Computed values

gaseous ScCl2(OEt) by PBE0-D3(BJ) => Sc-Cl distance (centre to ligand) 2.304 Å, Sc-O distance (centre to ligand) 1.816 Å, intrinsic atomic orbital charge on the central Sc 1.36 e, Bader charge on the central Sc 2.04 e
gaseous ScCl2(NHMe)⁻, doublet, anion of: dichloro(methylamido)scandium by ωB97X-D3(BJ) => Sc-Cl distance (center to ligand) 2.419 Å, Sc-N distance 2.041 Å, Cl-Sc-Cl angle 128 degrees, Cl-Sc-N angle 116 degrees
insertion reaction ScCl3 + SiCl2 → Sc(SiCl3)Cl2 in the gas phase by ωB97X-D3(BJ) => Sc-Cl distance (reacting bond in the first reactant) 2.27 Å, Sc-Cl Mayer bond order (reacting bond in the first reactant) 1.09, Hirshfeld charge on the Sc in the first reactant 0.70 e
gaseous ScCl3(NHMe2) by PBE0-D3(BJ) => Sc-Cl distance (centre to ligand) 2.306 Å, Sc-N distance (centre to ligand) 2.235 Å, intrinsic atomic orbital charge on the central Sc 1.24 e, Bader charge on the central Sc 2.00 e